According to rev-vdW-DF2, Ru(C2H5)Cp(CO)2 adsorbed on Ru(10-15) precovered with 8.9 CO per nm² (surface cell area 1.69 nm²) (remark: this method missed its lab check on clean surfaces) has an E_ads (negative if bound) of -2.35 eV.
At the transition-state theory on PBEsol with r²SCAN+rVV10's prefactor level, a single Al adatom at an A step (with a square microfacet), with Mg in every second site of its edge, of Al(111) (remark: the same calculation in r2SCAN+rVV10 missed its lab check on barriers; the adatom is metastable, as it's lower once it enters or rearranges the surface; the added element's arrangement is assumed; the prefactor is assumed, and may be tenfold off; only a scale, as the barrier is under 3 kT) shows an exchange rate per path for step descent at 100 °C of 2.5e+11 s⁻¹, an exchange rate per path for step descent at 250 °C of 5.4e+11 s⁻¹ and an exchange rate per path for step descent at 400 °C of 8.3e+11 s⁻¹.
At the DD-PBE0 on HSE06 geometries level, substitutional platinum on the titanium site in tetragonal SrTiO3 (space group I4/mcm) (charge +1, spin 1/2, about C1 symmetry, nucleus: Pt with 6 O at 1.93 to 1.99 Å, part of the defect and with the most spin) (remark: transition-metal guests' couplings missed their lab check; much of the isotropic part may be the PAW potential's error; some of the distortion may be the host's own; the orbital term is left out, and may be large) shows an isotropic hfcc for ¹⁹⁵Pt of -600 MHz.
According to HSE06, La on Hf's site in HfZrO4 (space group Pc) (net spin 3 μB at charge +2 and 2 μB at charge +1) (remark: the same atoms are lower as another defect; the spin is unsure; the host itself traps this carrier about as well) has a (2+/+) charge transition level above the VBM of 0.41 eV and a (2+/+) charge transition level below the CBM of 5.20 eV.